LAK run on ZrMoN2 (P3m1) finished: average DOS within approximately ±0.4 eV of the Fermi level = 0.554 states/eV per atom
DFT (PBEsol) run on Ba3Sr3Zn2CdGa3 (Imm2), in the Ba3Sr3Zn2CdSn3 lattice finished: average DOS within approximately ±0.4 eV of the Fermi level = 0.749 states/eV per atom